{"compound": "G-phase MnAl₁₂", "method": "LDA", "electronic density of states near the Fermi level (within about 0.4 eV) [states/eV per atom]": 0.302}